r2SCAN run on Nb4VS8 (P63/mmc) (remark: metallic, and in good metals electrons carry most of the heat) finished: electronic thermal conductivity by Wiedemann Franz at 300 K (PBEsol) = 9.4 W/(m K), bulk over shear modulus = 1.34, longitudinal sound speed = 6.03 km/s, transverse sound speed = 3.69 km/s, mean sound speed = 4.07 km/s, Debye temperature = 461 K, minimum lattice thermal conductivity = 1.1 W/(m K)
r2SCAN run on WMo₅ (Cmmm) (remark: metallic, and in good metals electrons carry most of the heat) finished: electronic thermal conductivity by Wiedemann Franz at 300 K = 120 W/(m K), bulk over shear modulus = 2.11, longitudinal sound speed = 6.26 km/s, transverse sound speed = 3.37 km/s, mean sound speed = 3.76 km/s, Debye temperature = 448 K, minimum lattice thermal conductivity = 1.2 W/(m K)
r2SCAN run on ZrCoRuSi2 (I-4m2) (remark: metallic, and in good metals electrons carry most of the heat) finished: electronic thermal conductivity by Wiedemann Franz at 300 K = 42 W/(m K), bulk over shear modulus = 1.91, longitudinal sound speed = 6.92 km/s, transverse sound speed = 3.84 km/s, mean sound speed = 4.28 km/s, Debye temperature = 523 K, minimum lattice thermal conductivity = 1.4 W/(m K)
r2SCAN run on Sr₄PtAu (P4/mmm) (remark: metallic, and in good metals electrons carry most of the heat) finished: electronic thermal conductivity by Wiedemann Franz at 300 K = 17 W/(m K), bulk over shear modulus = 3.65, longitudinal sound speed = 2.68 km/s, transverse sound speed = 1.20 km/s, mean sound speed = 1.36 km/s, Debye temperature = 123 K, minimum lattice thermal conductivity = 0.26 W/(m K)
r2SCAN run on NiB (I4₁/amd) (remark: metallic, and in good metals electrons carry most of the heat) finished: electronic thermal conductivity by Wiedemann Franz at 300 K = 23 W/(m K), bulk over shear modulus = 2.43, longitudinal sound speed = 7.67 km/s, transverse sound speed = 3.96 km/s, mean sound speed = 4.43 km/s, Debye temperature = 662 K, minimum lattice thermal conductivity = 2.2 W/(m K)
r2SCAN run on Sc3TiSn2N2 (P3m1) (remark: metallic, and in good metals electrons carry most of the heat) finished: electronic thermal conductivity by Wiedemann Franz at 300 K = 35 W/(m K), bulk over shear modulus = 1.49, longitudinal sound speed = 6.45 km/s, transverse sound speed = 3.84 km/s, mean sound speed = 4.25 km/s, Debye temperature = 500 K, minimum lattice thermal conductivity = 1.2 W/(m K)
r2SCAN run on ScAu₄ (I4/m) (remark: metallic, and in good metals electrons carry most of the heat) finished: electronic thermal conductivity by Wiedemann Franz at 300 K = 66 W/(m K), bulk over shear modulus = 3.30, longitudinal sound speed = 3.60 km/s, transverse sound speed = 1.67 km/s, mean sound speed = 1.88 km/s, Debye temperature = 215 K, minimum lattice thermal conductivity = 0.57 W/(m K)
r2SCAN run on Mo₂GaC (R3m) (remark: metallic, and in good metals electrons carry most of the heat) finished: electronic thermal conductivity by Wiedemann Franz at 300 K = 39 W/(m K), bulk over shear modulus = 1.77, longitudinal sound speed = 6.53 km/s, transverse sound speed = 3.70 km/s, mean sound speed = 4.12 km/s, Debye temperature = 520 K, minimum lattice thermal conductivity = 1.4 W/(m K)
r2SCAN run on La₂MgZn₃Al₄ (P-4m2) (remark: metallic, and in good metals electrons carry most of the heat) finished: electronic thermal conductivity by Wiedemann Franz at 300 K = 35 W/(m K), bulk over shear modulus = 1.49, longitudinal sound speed = 5.25 km/s, transverse sound speed = 3.13 km/s, mean sound speed = 3.46 km/s, Debye temperature = 375 K, minimum lattice thermal conductivity = 0.85 W/(m K)
r2SCAN run on Ti₄GeN₂ (Cmcm) (remark: metallic, and in good metals electrons carry most of the heat) finished: electronic thermal conductivity by Wiedemann Franz at 300 K = 17 W/(m K), bulk over shear modulus = 1.76, longitudinal sound speed = 7.93 km/s, transverse sound speed = 4.51 km/s, mean sound speed = 5.01 km/s, Debye temperature = 646 K, minimum lattice thermal conductivity = 1.8 W/(m K)
r2SCAN run on BaMgAgAu (R3m) (remark: metallic, and in good metals electrons carry most of the heat) finished: electronic thermal conductivity by Wiedemann Franz at 300 K = 41 W/(m K), bulk over shear modulus = 2.25, longitudinal sound speed = 3.07 km/s, transverse sound speed = 1.62 km/s, mean sound speed = 1.81 km/s, Debye temperature = 178 K, minimum lattice thermal conductivity = 0.38 W/(m K)
r2SCAN run on Mg₃Co₂Ga₇ (C2/c) (remark: metallic, and in good metals electrons carry most of the heat) finished: electronic thermal conductivity by Wiedemann Franz at 300 K (PBEsol) = 19 W/(m K), bulk over shear modulus = 1.75, longitudinal sound speed = 5.06 km/s, transverse sound speed = 2.88 km/s, mean sound speed = 3.20 km/s, Debye temperature = 376 K, minimum lattice thermal conductivity = 0.94 W/(m K)
r2SCAN run on ReSi (P2₁3) (remark: metallic, and in good metals electrons carry most of the heat) finished: electronic thermal conductivity by Wiedemann Franz at 300 K = 9.6 W/(m K), bulk over shear modulus = 2.68, longitudinal sound speed = 5.51 km/s, transverse sound speed = 2.75 km/s, mean sound speed = 3.09 km/s, Debye temperature = 385 K, minimum lattice thermal conductivity = 1.1 W/(m K); vs experiment: Debye temperature 420 K (FeSi type, calorimetric, extrapolated to 0 K)
r2SCAN run on L21 Ru₂FeSi (remark: metallic, and in good metals electrons carry most of the heat) finished: electronic thermal conductivity by Wiedemann Franz at 300 K (PBEsol) = 39 W/(m K), bulk over shear modulus = 1.97, longitudinal sound speed = 6.95 km/s, transverse sound speed = 3.82 km/s, mean sound speed = 4.26 km/s, Debye temperature = 545 K, minimum lattice thermal conductivity = 1.5 W/(m K)
r2SCAN run on Sc₃HfZn₄ (P4/mmm) (remark: metallic, and in good metals electrons carry most of the heat) finished: electronic thermal conductivity by Wiedemann Franz at 300 K = 21 W/(m K), bulk over shear modulus = 1.80, longitudinal sound speed = 4.93 km/s, transverse sound speed = 2.79 km/s, mean sound speed = 3.10 km/s, Debye temperature = 350 K, minimum lattice thermal conductivity = 0.84 W/(m K)
r2SCAN run on BaGe (Cmcm) (remark: metallic, and in good metals electrons carry most of the heat) finished: electronic thermal conductivity by Wiedemann Franz at 300 K = 11 W/(m K), bulk over shear modulus = 1.61, longitudinal sound speed = 3.36 km/s, transverse sound speed = 1.96 km/s, mean sound speed = 2.17 km/s, Debye temperature = 201 K, minimum lattice thermal conductivity = 0.39 W/(m K)